Calculated properties

Within PBE, Cl2CuNa (P4/mmm, no. 123) (remark: without LO-TO splitting) is found to have an ω_max(Γ) of 260 cm⁻¹.